Task: estimate the PBE result for rhombohedral Mn2Co4TlGa (space group R-3m, no. 166).
Answer: average DOS within approximately ±0.2 eV of the Fermi level 0.766 states/eV per atom, spin polarization near EF 37.78 % and largest atomic spin magnetic moment 2.801 μ_B

Q: What does PBE give for monoclinic Sc5AlN6 (space group C2/m, no. 12) (+2% (001) biaxial strain, out-of-plane dimension fixed)?
A: The average nearest-neighbor distance is 2.227 Å, the d_min(N–first shell) is 2.194 Å and the distance from nitrogen to the furthest atom in its first coordination sphere is 2.362 Å.

Task: estimate the PBE result for tetragonal Pb3C2Ge (space group I-4m2, no. 119).
Answer: formation energy from the elements 1.14 eV/atom

Q: What does PBEsol give for cubic K3SbO3 (space group I-43m, no. 217)?
A: The density is 3.211 g cm⁻³, the average nearest-neighbor distance is 2.267 Å, the lattice constant a is 10.59 Å and the average distance from the K site to its 5 nearest neighbors is 2.748 Å.

Task: estimate the PET-OMAD-S+D3(BJ) (machine-learned potential) result for rhombohedral In2NBr (space group R3m, no. 160) (remark: without LO-TO splitting).
Answer: highest-frequency Γ mode without LO–TO splitting 539 cm-1

Task: estimate the PBE result for trigonal Al4TeSeS2 (space group P3m1, no. 156) ((0001) in-plane biaxial strain of +1.5%) (remark: doubtful: it includes the strain energy of another functional's geometry).
Answer: E_strain -2.561 meV atom⁻¹

Q: What does PBE give for HfZr2Ge2O10 (space group R-3m)?
A: The V/N is 10.5 Å³ per atom.

Q: What does r2SCAN give for HgZn3S2Se2 (space group P3m1) (remark: without LO-TO splitting)?
A: The highest-frequency Γ mode without LO–TO splitting is 335 cm-1.